First-principles data

SnGe3Si8 in P3m1 by GFN1-xTB (tight binding) => shear modulus (Hill average) 34.51 GPa, Young's modulus (Hill average) 90.14 GPa, elastic constant C11 128.9 GPa, elastic constant C12 55.86 GPa, elastic constant C13 44.14 GPa, elastic constant C33 150.5 GPa